Calculated properties

1. monoclinic Ti2MoS5Se (Cm, no. 8): rVV10 density of states within about 0.2 eV of the Fermi level 0.546 states/eV per atom, shear modulus (Hill average) 23.84 GPa, Young's modulus (Hill average) 61.66 GPa, Poisson's ratio (Hill average) 0.293
2. rhombohedral V2C (R-3m, no. 166): LDA density of states within about 0.2 eV of the Fermi level 0.914 states/eV per atom, mean Fermi velocity 2.439 10⁵ m/s
3. tetragonal MgAlIn2 (I-4m2, no. 119), -3% biaxial strain in the (001) plane: LAK density of states within about 0.2 eV of the Fermi level 0.372 states/eV per atom, mean Fermi velocity 13.90 10⁵ m/s, mean in-plane stress, positive in tension -1.192 GPa
4. TaVCSi (P-3m1): r2SCAN density of states within about 0.2 eV of the Fermi level 0.390 states/eV per atom